Computed values

* Al₆GaP₄As₃ (Imm2, No. 44), neutral As_P center (site 2 of 2), supercell size: 28 atoms: LDA computed widest gap near the Fermi level 1.136 eV, computed gap between filled and empty levels 1.136 eV
* SnVS₂Se₂ (P3̄m1, No. 164), In_Sn center, 1 in every 4 substituted: rev-vdW-DF2 density of states within about 0.4 eV of the Fermi level 0.512 states/eV per atom, spin polarisation near the Fermi level 46.66 %, net spin moment of the cell 3.655 μB, largest spin moment on one atom 1.078 μB
* Ba2SrCa (P4mm): r2SCAN density of states within about 0.2 eV of the Fermi level 1.166 states/eV per atom, mean Fermi velocity 2.195 10⁵ m/s
* AlHf₂N (R3̄m, No. 166), (112̄0) face, 6.3 Å thick film: r2SCAN density of states within about 0.2 eV of the Fermi level 0.523 states/eV per atom
* SnHgLa₄Ag₂ (Pmmm, No. 47), Pb_Sn center, 1 in every 4 substituted: r2SCAN+rVV10+SOC density of states within about 0.4 eV of the Fermi level 0.902 states/eV per atom
* CoIr₃ (R3̄m, No. 166), (112̄0) face, 6.7 Å thick film: HSE06 (remark: doubtful: it includes the strain energy of another functional's geometry) surface energy 2.84 J/m²
* beta-Al2TiO5 (Cmcm): HSE06 computed band gap 4.71 eV
* SiS (Cmc2₁, No. 36), 2D sheet, 4L: HISS (remark: doubtful: this k-mesh is coarse for a metal) electron affinity 4.55 eV
* VCo3 (Pm-3m): optB86b-vdW density of states within about 0.4 eV of the Fermi level 1.012 states/eV per atom
* In₄Ni₂Mg (R3̄m, No. 166), (101̄1) face, 3.7 Å thick film: HSE06 (remark: doubtful) density of states within about 0.2 eV of the Fermi level 0.456 states/eV per atom
* InAg₄ (R3̄m, No. 166), (0001) face, 11.7 Å thick film: mBEEF work function 4.38 eV
* orthorhombic RuB₂, vanadium substituting for Ru, 1 in every 8 substituted: MS1 (remark: doubtful: it includes the strain energy of another functional's geometry) substitution energy -1.13 eV
* In2AlP3 (Cmc21), (110) surface, 8.0 Å film: HSE06 computed band gap 2.53 eV
* IrMgGe (P6̄2m, No. 189), (101̄0) face, 22.8 Å thick film: BLYP work function 3.50 eV
* Zn₆Pt₃Ba₂ (P31m, No. 157), neutral V_Zn center (8-fold site), 33-atom supercell, referenced to the pure elements: PBEsol (remark: doubtful) formation energy 0.83 eV
* Ta2W5 (R-3m), Mo substituting for W (next to 4 Ta and 4 W), 1 in 20: PET-OMat-S (machine-learned potential) substitution energy -0.11 eV